Computed values

With SOGGA, we obtain for TaTiZn4 (Pmmm) a density of states within about 0.2 eV of the Fermi level of 0.637 states/eV per atom.

Calculations on Sn2HfF8 (C2/m) with LDA yield a mean electron effective mass of 1.05 m_e.

Calculations on KN3 (R-3m) (+4.5% shear strain between [1-100] and [11-20]) with LDA yield a computed band gap of 3.97 eV.

Calculations on SiGeC$_{3}$ (Cm, No. 8) with rev-vdW-DF2 yield a formation energy of 0.78 eV/atom.